First-principles data

* monoclinic magnesium cadmium zinc oxide MgCd$_2$Zn$_3$O$_6$ [Cm], (100) plane strained biaxially by +3.6%: PBEsol cell volume per atom 13.5 Å³/atom
* GeSi5C5Sn [Pm]: PBEsol cell parameter a 5.747 Å, cell length b 3.141 Å, length of lattice vector c 8.252 Å, theoretical density 4.368 g cm⁻³, ⟨d$_{NN}$⟩ 1.956 Å, β angle of the conventional unit cell 91.22 deg